## ErCu3FeTi3O12 (#148)
r2SCAN+U results
G: 119 GPa
Young's modulus E: 305 GPa

## LiGaTiGeO6 (#146)
GGA-PBEsol results
G: 80 GPa
Young's modulus E: 207 GPa

## Fe3Be2Si3 (iron beryllium silicide) (#123)
GGA-PBEsol results
G: 162 GPa
Young's modulus E: 392 GPa

## Hg3WO4 (mercury tungsten oxide) (#15)
r2SCAN+U results
G: 17 GPa
Young's modulus E: 44 GPa

## Rb12Th6Se19 (rubidium thorium selenide) (#1)
r2SCAN+rVV10 results
G: 14 GPa
Young's modulus E: 36 GPa

## double perovskite barium indium niobate
r²SCAN results
G: 87 GPa
Young's modulus E: 221 GPa

## W7N (tungsten nitride) (#12)
r²SCAN results
G: 163 GPa
Young's modulus E: 421 GPa

## KAsP2O7 (#2)
r²SCAN results
G: 20 GPa
Young's modulus E: 50 GPa

## NiPd3O8 (nickel palladium oxide) (#212)
r²SCAN results
G: 53 GPa
Young's modulus E: 134 GPa

## Cu3Au-type PdCu3
GGA-PBEsol results
G: 57 GPa
Young's modulus E: 154 GPa

## LiBe2AlS4 (P21/c)
r²SCAN results
G: 39 GPa
Young's modulus E: 98 GPa

## NaNbO2 (sodium niobium oxide) (#194)
r2SCAN+rVV10 results
G: 116 GPa
Young's modulus E: 282 GPa

## CsYZnTe3 (cesium yttrium zinc telluride) (#63)
r²SCAN results
G: 12 GPa
Young's modulus E: 31 GPa

## intermetallic YGaAl (#194)
GGA-PBEsol results
G: 56 GPa
Young's modulus E: 136 GPa

## Ba2CeS4 (barium cerium sulfide) (#55)
r2SCAN+rVV10 results
G: 23 GPa
Young's modulus E: 60 GPa

## MnTiO3 (R3c)
r2SCAN+U results
G: 76 GPa
Young's modulus E: 198 GPa

## MgNi3B2 (Cccm)
r²SCAN results
G: 110 GPa
Young's modulus E: 280 GPa

## Al3B5 (R-3m)
r²SCAN results
G: 113 GPa
Young's modulus E: 281 GPa

## KBa2FeGe2O8 (#164)
r2SCAN+U results
G: 40 GPa
Young's modulus E: 104 GPa

## Ti3SnC2 MAX phase
r²SCAN results
G: 122 GPa
Young's modulus E: 295 GPa
measured: Young's modulus = 245 GPa (312 MAX phase, 298 K, mean over grain orientations, nanoindentation)

## BiAl2Te3 (bismuth aluminum telluride) (#164)
r2SCAN+D4 results
G: 13 GPa
Young's modulus E: 32 GPa

## TiV10RuSi4 (I-42m)
r²SCAN results
G: 103 GPa
Young's modulus E: 265 GPa

## Ti3N (titanium nitride) (#182)
r²SCAN results
G: 77 GPa
Young's modulus E: 201 GPa

## Ca5Y3Te8 (P4/mmm)
r2SCAN+rVV10 results
G: 27 GPa
Young's modulus E: 68 GPa

## NaAsP2O7 (#1)
r²SCAN results
G: 20 GPa
Young's modulus E: 53 GPa

## Sc5S4Cl2 (#164)
r²SCAN results
G: 22 GPa
Young's modulus E: 54 GPa

## intermetallic HfTa2Nb5 (#123)
r²SCAN results
G: 27 GPa
Young's modulus E: 76 GPa

## intermetallic Sr4MgPd (#216)
r²SCAN results
G: 10 GPa
Young's modulus E: 27 GPa

## lithium indium telluride (#166)
r2SCAN+rVV10 results
G: 24 GPa
Young's modulus E: 59 GPa

## intermetallic LaBi2 (#64)
r2SCAN+rVV10 results
G: 24 GPa
Young's modulus E: 64 GPa

## Sr3CaO4 (strontium calcium oxide) (#221)
r²SCAN results
G: 64 GPa
Young's modulus E: 157 GPa

## Tl2Se (R-3m)
r2SCAN+rVV10 results
G: 8 GPa
Young's modulus E: 22 GPa